Simulation summary

InGa4AlN6 [R3], neutral Al-on-Ga antisite (site 2 of 2), 24-atom cell; HSEsol; computed widest DOS gap near the Fermi level E_F: 3.029 eV; computed electronic gap between occupied and empty levels: 3.029 eV
Rb3SbF6 [R3], Hf at the Sb position (Hf(Sb)), site fraction 1/4; AM05; maximum site-projected spin moment: 0.120 μ_B
In3S4 [I41/amd], Cr at the In position (Cr(In)) (6-fold site), site fraction 1/12; r2SCAN; average DOS within approximately ±0.4 eV of the Fermi level: 0.223 states/eV per atom; spin polarization around the Fermi energy: -2.08 %; total spin magnetic moment of the cell: 3.136 μ_B; maximum site-projected spin moment: 3.034 μ_B
ZrTa2C [Cmmm], (100) surface, 4.8 Å film; r2SCAN; mean nearest-neighbour distance: 2.213 Å; film thickness t from the outermost nuclear positions: 2.741 Å; shortest interatomic contact: 2.134 Å